Calculated properties

O atom adsorbed on the Ru(10-11) surface | rev-vdW-DF2 | net Bader charge on the adsorbate -0.84 e | work function change on adsorption (one adsorbate per 0.93 nm²) 0.16 eV | highest harmonic wavenumber of the adsorbate 542 cm-1